Calculated properties

compound  case  theory  remark  energy relative to 0.5 perovskite SrTiO3 + 0.5 perovskite LaGaO3 [meV per formula unit]
(La, Ga) co-substituted perovskite SrTiO3 (4 La on Sr sites and 4 Ga on Ti sites per 8 formula units)  single SQS, relaxed to zero stress  HSE06 on r2SCAN+rVV10 geometries  not checked against measurements  21.4